DFT results

With r²SCAN, we obtain for the Y2ZnAl (110) surface (P4/mmm) (film thickness 5.0 Å) an electron work function of 3.4 eV.
With LDA, we obtain for the Ta2NbGa2 (100) surface (P4/mbm) (film thickness 3.4 Å) an electron work function of 4.6 eV.
Calculations on the Y2Zn6Ge3 (10-10) surface (P-62m) (film thickness 6.5 Å) with r²SCAN yield an electron work function of 3.7 eV.
Calculations on a thin (110)-oriented layer of Ta3MnRu2 (~9 Å thick, outermost Mn replaced by Ti) with PBEsol yield an electron work function of 4.5 eV.